First-principles data

compound & space group & theory & γ (r2SCAN) [mJ/(mol K²)] \\
\hline
Au2InPb3 & P-4m2 & r²SCAN with the coupling to phonons & 11.24 \\
Ra$_3$Au$_2$ & P4/mbm & r²SCAN with the coupling to phonons & 5.50 \\
BaIrSi3 & I4mm & r²SCAN with the coupling to phonons & 5.84 \\
Nb$_4$CuSi & P4/mcc & r²SCAN with the coupling to phonons & 20.57 \\
Ba2PtH6 & Fm-3m & r²SCAN with the coupling to phonons & 9.78 \\
1T-RhTe$_2$ & P$\bar{3}$m1 & r²SCAN with the coupling to phonons & 7.53 \\
Nb$_{12}$SnGeSb$_2$ & Fm$\bar{3}$ & r²SCAN with the coupling to phonons & 110.61 \\
ThIrAl & P$\bar{6}$2m & r²SCAN with the coupling to phonons & 4.97 \\